First-principles data

| Crystal | Case | Method | Remark | Core-level Ti 2p3/2 binding-energy shift (relative to the substrate's own line) [eV] |
|---|---|---|---|---|
| bare anatase TiO2(101) | surface Ti atom (bonded to 5 O, and to N of the adsorbate; 0.7 Å below the adsorbate-free surface's top heavy atom) beside intact adsorbed HNMe2, coverage 0.86 per nm² | PBEsol ΔSCF on r²SCAN+rVV10 geometries | less sure for a transition metal in a compound | -0.06 |
| clean TiN(100) | surface Ti atom (bonded to 5 N, and to Cl of the adsorbate; 0.1 Å above the adsorbate-free surface's top heavy atom) beside the adsorbed product of the step ZrCl4 → ZrCl3* + Cl*, surface coverage 0.86 nm⁻² | PBEsol ΔSCF on r²SCAN+rVV10 geometries | its lab check passed, but had no case like this; the product may have lower forms | 0.45 |